amorphous SiOCN (hydrogen content 11 at.%, cell composition Si40O40N18C10H14), reaction Si-C + HBr → Si-Br + H-C of one molecule with one Si-C bond, 1.98 Å bond (chosen for low TS and low product), Si attacked with 2 O, 1 N and 1 C neighbours, leaving C with 2 H and 2 Si neighbours at 97°, 109° and 140° to the bond by rev-vdW-DF2 on r2SCAN+rVV10 geometries (remark: not checked against measurements; the glass is a bond-switching model) → E(pre-reaction complex) − E(empty glass) − E(free molecule) -0.61 eV